Computed values

4H-silicon carbide, Mg_Si–H_i center, 4H polytype, charge -1, Cs symmetry by r²SCAN -> bond length r(H–C) in the defect centre 1.086 Å, total spin magnetic moment 0 μ_B